Crystal  Symmetry  System  Functional  Remark  Result
In4GaP4As  Imm2  -  AM05  doubtful: it includes the strain energy of another functional's geometry  E_form -0.2 eV per atom
UPd2Si2  Fmmm  In substituting for Pd, 1 in 12  BEEF-vdW  -  DOS within ~0.4 eV of E_F 1.222 states/eV per atom; M_tot per cell 0.000 μ_B; maximum site-projected spin moment 2.261 μ_B
ZnCdHg4Se2Te4  C2  -  BEEF-vdW  -  CBM effective mass 0.36 m₀
Sc5Bi4Se  -  (001) slab, ≈15-Å-thick layer, indices in the ordered crystal's lattice basis  GGA-PBEsol  -  lattice parameter a 4.135 Å; mean nearest-neighbour distance 2.825 Å; distance between the outermost atomic planes 11.86 Å
rhombohedral LaGaO3  R-3c  P_O, 16.7% P doping  r²SCAN  -  M_tot per cell 1 μ_B; maximum site-projected spin moment 0.485 μ_B
Co3Ni  I4/mmm  -  GGA-PBEsol  -  DOS within ~0.4 eV of E_F 1.068 states/eV per atom; spin polarization near E_F -64.31 %; maximum site-projected spin moment 1.693 μ_B
Cu4MnTe4  I-42m  -  GGA-PBEsol  -  magnetic moment per atom 0.4 Bohr magnetons per atom
ordered PdIn0.5Ga0.5  P6_3/mmc  (11-20) surface plane, thickness t = 8.3 Å  rev-vdW-DF2  doubtful: it includes the strain energy of another functional's geometry  surface energy σ 1.3 J m⁻²
Pb2CdS3  Imm2  (100) surface plane, thickness t = 8.4 Å  DFT-LDA  doubtful: it includes the strain energy of another functional's geometry  surface energy σ 0.5 J m⁻²
Ir5Rh4  I4/mmm  (001) surface plane, thickness t = 3.8 Å  GGA-PBEsol  -  vacuum work function 5.5 eV
Ta2W2SSe7  Pm  In_W (next to 2 S and 4 Se), substitution level 1/8  r²SCAN  -  DOS within ~0.4 eV of E_F 0.366 states/eV per atom
La3TiSb5  P6_3/mcm  As_Sb (8-fold site), substitution level 1/20  r²SCAN  -  DOS within ~0.4 eV of E_F 0.317 states/eV per atom
Sc4Ru2PdGa  R-3m  -  PET-OMAD-S (machine-learned potential)  without LO-TO splitting  maximum zone-center phonon frequency (no LO-TO splitting) 260 cm-1
Hf2TiVTa4Ge4  Amm2  -  r²SCAN  -  mean separation ⟨d⟩ between vanadium and its 5 closest neighbors 2.731 Å
Ba8La  I4/mmm  (100) surface plane, thickness t = 6.3 Å  GGA-PBEsol  -  DOS within ~0.2 eV of E_F 2.191 states/eV per atom
Sc2Te3  C2/c  (010) surface, 18.3 Å film  N12  -  calculated electronic band gap 0.3 eV
Ba2NiO4  I4/mmm  K_Ba, 10% K doping  PBEsol+DMFT  -  largest paramagnetic-state d-shell local moment at long times 0.221 μ_B; largest instantaneous d-shell magnetic moment 1.256 μ_B
t-HfO2  -  Er_Hf, substitution level 1/8  r²SCAN  -  M_tot per cell 4 μ_B; maximum site-projected spin moment 3.252 μ_B
FeCo4Ga3  P4/mmm  -  r²SCAN  -  lattice parameter a 2.848 Å; lattice constant c 11.42 Å
Rb2LiCrBr6  P-3m1  Na_Rb, substitution level 1/6  PBEsol+DMFT  -  largest paramagnetic-state d-shell local moment at long times 3.161 μ_B; largest instantaneous d-shell magnetic moment 3.333 μ_B
Hf2PdCu2  P4/mbm  -  GGA-PBEsol  -  atomic volume 16 Å³/atom
CrGaSe3  P21/m  sheet, 2 layers  BEEF-vdW  -  EA 5.0 eV
Ta2NbRu2Cu  P4mm  (110) surface plane, thickness t = 4.3 Å  r²SCAN+SOC  doubtful: it includes the strain energy of another functional's geometry  surface energy σ 2.3 J m⁻²
La4Ni3O8  I4/mmm  Ru substituting for Ni (site 1 of 2), 1 in 6  GGA-PBEsol  -  DOS within ~0.4 eV of E_F 0.361 states/eV per atom; spin polarization near E_F -49.76 %; M_tot per cell 3.993 μ_B; maximum site-projected spin moment 1.070 μ_B